Computed values

## Mo (110) bonded to MgF2 (101) (rutile structure)
r2SCAN+rVV10 results
remark: this method failed a lab check: a work of adhesion's change between two substrates
work of separation: 0.82 J/m²
work of adhesion (at most twice the metal's surface energy): 0.82 J/m²
contact angle: 139 degrees

## Rh (001) bonded to TeO2 (100) (paratellurite structure)
r2SCAN+rVV10 results
remark: this method failed its lab check
work of separation: 1.17 J/m²
work of adhesion (at most twice the metal's surface energy): 1.17 J/m²
contact angle: 128 degrees

## film of orthorhombic CuTe (001) on rock-salt HoN (100)
r2SCAN+rVV10 results
remark: this method failed a lab check: work of separation
work of separation: 0.55 J/m²

## P-6m2 WC(10-10) on P-4m2 InGaAs2(112) [zincblende (110)]
r2SCAN+rVV10 results
remark: this method failed a lab check: work of separation
work of separation: 1.63 J/m²

## film of B2 HoRh (110) on orthorhombic TlI (010)
r2SCAN+rVV10 results
remark: this method failed a lab check: work of separation
work of separation: 1.06 J/m²

## Pt (001) bonded to CaO (110) (rock salt structure)
r2SCAN+rVV10 results
remark: this method failed a lab check: a work of adhesion's change between two substrates
work of separation: 2.12 J/m²
work of adhesion (at most twice the metal's surface energy): 2.12 J/m²
contact angle: 99 degrees

## film of cubic CdTe (110) on γ-AgI (110)
r2SCAN+rVV10 results
work of separation: 0.55 J/m²
shortest distance across: 2.71 Å
interface dipole: -0.42 eV

## film of cubic SiGe (110) on hexagonal LiO (11-20)
r2SCAN+rVV10 results
work of separation: 3.17 J/m²
shortest distance across: 1.66 Å
interface dipole: 2.47 eV

## AgMg(110) on ZrO2(001) (baddeleyite structure)
r2SCAN+rVV10 results
remark: this method failed a lab check: a work of adhesion's change between two substrates
work of separation: 1.34 J/m²
work of adhesion (at most twice the metal's surface energy): 1.34 J/m²
contact angle: 77 degrees

## film of B2 TbMg (110) on tetragonal AgGaS2 (101)
r2SCAN+rVV10 results
remark: this method failed a lab check: work of separation
work of separation: 2.10 J/m²

## Nb(110) on Ti-ended PbTiO3(100) (tetragonal perovskite structure)
r2SCAN+rVV10 results
remark: this method failed its lab check
work of separation: 2.35 J/m²
work of adhesion (at most twice the metal's surface energy): 2.35 J/m²
contact angle: 93 degrees

## film of β′-TaRu (110) on orthorhombic PdGe (101)
r2SCAN+rVV10 results
work of separation: 3.87 J/m²
shortest distance across: 2.46 Å
contact potential: -0.18 eV

## film of hexagonal NbN (10-10) on cubic LiCl (100)
r2SCAN+rVV10 results
remark: this method failed a lab check: work of separation
work of separation: 0.29 J/m²

## Fm-3m BaS(100) on R-3m NaTmS2(10-14)
r2SCAN+rVV10 results
work of separation: 0.42 J/m²
shortest distance across: 2.95 Å
interface dipole: -0.71 eV

## film of hexagonal CdSe (11-20) on rhombohedral BaSiF6 (10-10)
r2SCAN+rVV10 results
work of separation: 0.34 J/m²
shortest distance across: 2.49 Å
interface dipole: 0.38 eV

## film of cubic PbS (100) on tetragonal LaCuOSe (100)
r2SCAN+rVV10 results
work of separation: 0.71 J/m²
shortest distance across: 2.77 Å
interface dipole: 0.55 eV

## film of trigonal Ta2C (0001) on hexagonal MoTe2 (0001)
r2SCAN+rVV10 results
remark: this method failed a lab check: work of separation
work of separation: 1.71 J/m²

## film of tetragonal BaTe3 (001) on trigonal La2O2Se (01-11)
r2SCAN+rVV10 results
work of separation: 0.32 J/m²
shortest distance across: 2.54 Å
interface dipole: 0.65 eV

## film of tetragonal Cu2S (102) on rhombohedral Sb2TeSe2 (0001)
r2SCAN+rVV10 results
work of separation: 0.47 J/m²
shortest distance across: 2.66 Å

## film of cubic ZnSe (100) on tetragonal CdSnP2 (100), lattice match 3
r2SCAN+rVV10 results
work of separation: 1.80 J/m²
shortest distance across: 2.33 Å
interface dipole: 1.55 eV

## film of orthorhombic RuAs2 (010) on rhombohedral KTbS2 (0001)
r2SCAN+rVV10 results
work of separation: 0.31 J/m²
shortest distance across: 3.23 Å
interface dipole: 2.83 eV

## CuPd(110) on B-ended NbB2(0001) (aluminium diboride structure)
r2SCAN+rVV10 results
work of separation: 3.77 J/m²
work of adhesion (at most twice the metal's surface energy): 3.77 J/m²
contact angle: 21 degrees
spacing: 1.81 Å

## F-43m ScPtSb(110) on Cmc21 ZrGeTe4(010)
r2SCAN+rVV10 results
work of separation: 0.61 J/m²
shortest distance across: 2.56 Å
interface dipole: -0.42 eV

## film of tetragonal HfO2 (101) on rhombohedral KTbS2 (0001)
r2SCAN+rVV10 results
work of separation: 0.23 J/m²
shortest distance across: 2.86 Å
interface dipole: 0.55 eV